## Sr2InSbO6 (space group C2/m)
DFT-PBEsol results
bulk modulus: 146 GPa